Computed values

With HSE06-D3(BJ)//r2SCAN+rVV10 with a CCSD(T) cluster correction, we obtain for the etch step H2O2(g) → H2O (near the surface, with no covalent bond to it) + O (on its neighbour Si and the site's own Si), with the surface's Si-Si (the named bond) parted (the first reaction of H2O2 near the Si-Si back bond of (*Si)2SiF2; once the site has reacted with 1 HF) on Si(100) 2×1 with both atoms of every dimer bearing one H (1.18 nm² cell) (remark: r2SCAN+rVV10 missed its lab check on barriers; another bond may react more easily) an activation energy from the adsorbed state of 0.90 eV, a ΔETS (relative to the separated reactants) of 0.61 eV, an activation barrier in the reverse direction of 6.36 eV and a largest cumulative energy rise between any state and a later one on the reaction pathway of 0.90 eV.
With r2SCAN+rVV10, we obtain for the reaction O-H* + BCl3 → O-BCl2* + HCl on a-SiO₂ slab with 4.1 surface OH per nm² (1.45 nm² cell) (remark: this method missed its lab check on barriers; one patch of a glass that a learned potential made; the slab has a lower form) an activation barrier from the adsorbed state of 0.30 eV and a saddle-point energy relative to the isolated reactants of -0.54 eV.